Simulation summary

- formation of cyclo[CCHCHCHCHCH]* and OH* from C₆H₆* and O* on the (100) surface of rhodium: optB88-vdW//rev-vdW-DF2 (remark: the same calculation in rev-vdW-DF2 missed its lab check) E_TS − E_IS, with the reactants adsorbed separately as the initial state 1.31 eV